Nd2MgMo2O10 in P21/c was studied in r2SCAN+rVV10, where its density ρ equals 5.92 g/cm3.
Li3AsO4 in Pmn21 was studied in GGA-PBE, where its density ρ equals 3.07 g/cm3, its energy above the lowest-energy combination of other phases equals -134 meV per atom and its cohesive energy of the solid equals 4.47 eV atom⁻¹. Experiment gives it a density of 3.07 g/cm³ (orthorhombic, 288 K).